First-principles data

| Crystal | Space group | System | Functional | Result |
|---|---|---|---|---|
| monoclinic Cr$_{3}$Se$_{4}$ | - | (20$\bar{1}$) surface, outermost layer Se, subsurface Cr | r2SCAN | vertical relaxation of surface selenium (negative towards the centre of the slab) 0.00 Å |
| HfSiO$_{4}$ | I4$_{1}$/amd, tetragonal | ($\mathrm{Al_{Si}}$–$\mathrm{N_{O}}$) defect complex | PBE0 | charge-state transition level (-/2-) referenced to the VBM 3.77 eV |
| Al2S3 | I41/amd | Ti on Al's site, site 16h at 0 0.02 0.67, in the growth that favours it most | r2SCAN with HSE06 band edges | formation energy E$_{f}$ of the defect with charge +1 for a Fermi level at the top of the valence band -0.79 eV; formation energy E$_{f}$ of the defect with charge 0 for a Fermi level at the top of the valence band 0.49 eV; formation energy E$_{f}$ of the defect with charge -1 for a Fermi level at the top of the valence band 3.00 eV |
| InCu$_{2}$Sm | Fm$\bar{3}$m, cubic | (111) surface, outermost layer Cu, subsurface In | r2SCAN | WF 4.05 eV |
| In0.633Al0.367N | P63mc | random alloy | HSE06 | computed SOC-corrected band gap 1.94 eV; computed bowing constant of the band gap 2.33 eV |
| Na4FeO4 | P-1 | (1-12) surface, ending in O (out of Na4O4) over Na (out of Na2FeO2), NaFeO2 (out of Na2FeO2), Na4O3 (out of Na4O4) and Na2FeO2 | r2SCAN+U | occupied surface-state energy referenced to the valence band top 0.39 eV; depth of empty surface states below the conduction band minimum 0.17 eV; isotropic part of the surface stress tensor (positive for tension) 0.3 N/m |
| δ1-MoN | - | neutral $\mathrm{Va_{Mo}}$, in the molybdenum-rich limit | r2SCAN | unrelaxed defect formation energy -0.47 eV; change in total magnetization 0.0 μ_B |
| ZnInAlO4 | Cmcm | (110) surface, ending in ZnAl over O, from the bulk band edges | HSE06 | conduction band minimum below the vacuum level 3.75 eV |
| AlN | - | interstitial lithium diffusion, singly positive | HSE06 | migration barrier E$_{m}$ in the [0 0 1] direction 1.42 eV |
| Co$_{2}$CaAs$_{2}$ | I4/mmm, tetragonal | (001) surface, outermost layer half a plane of Ca, subsurface As | r2SCAN | WF 1.92 eV |
| chalcopyrite CdGeAs$_{2}$ | - | $\mathrm{O_{As}}$, under the most favorable growth conditions for the defect | r2SCAN+rVV10 with HSE06 band edges | formation energy with the Fermi level at midgap 1.66 eV |
| ZrCu$_{2}$Na$_{2}$S$_{4}$ | C2/m, monoclinic | $\mathrm{S_{i}}$, under the most favorable growth conditions for the defect | r2SCAN with HSE06 band edges | formation energy E$_{f}$ of the defect with charge +2 for a Fermi level at the top of the valence band 2.12 eV; formation energy E$_{f}$ of the defect with charge +1 for a Fermi level at the top of the valence band 1.84 eV; formation energy E$_{f}$ of the defect with charge 0 for a Fermi level at the top of the valence band 1.76 eV |